Simulation summary

Within PBEsol, scheelite-type LuVO4 (+0.8% uniaxial deformation along [100]) (remark: doubtful) is found to have a hole mass (harmonic mean over directions) of 1.980 m_e.
Within PBEsol, ordered Cs0.5Na1.5S (space group P-4m2, #115) is found to have a hole mass (harmonic mean over directions) of 1.543 m_e.
Within revTPSS, K2PdS2 (space group Cmc21) (remark: doubtful) is found to have a hole mass (harmonic mean over directions) of 1.572 m_e.
Within r2SCAN, lithium niobate-type MgTiO3 (+1.5% uniaxial deformation along [1-100]) is found to have a hole mass (harmonic mean over directions) of 2.067 m_e, an energy relative to the unstrained cell of 1.786 meV/atom and a uniaxial stress, positive in tension of 3.744 GPa.
CdAlF5 (space group Immm, #71) was studied in PBEsol (remark: doubtful), where its hole mass (harmonic mean over directions) equals 4.039 m_e.
Yb2O2S (space group P-3m1, #164) (external pressure of 3 GPa) was studied in r2SCAN (remark: 4f levels left out), where its hole mass (harmonic mean over directions) equals 0.902 m_e, its shear modulus (Hill average) equals 82.65 GPa, its Young's modulus (Hill average) equals 210.4 GPa, its elastic constant C11 equals 257.6 GPa and its elastic constant C12 equals 116.5 GPa.
Within rVV10, CF2OS (space group P21/c, #14) (remark: doubtful) is found to have a hole mass (harmonic mean over directions) of 3.024 m_e.
Within PBEsol, GaAl5P4As2 (space group Cm, #8) (+1% isotropic strain within the (001) plane) is found to have a hole mass (harmonic mean over directions) of 0.336 m_e, an energy relative to the unstrained cell of 1.846 meV/atom and a mean in-plane stress, positive in tension of 1.407 GPa.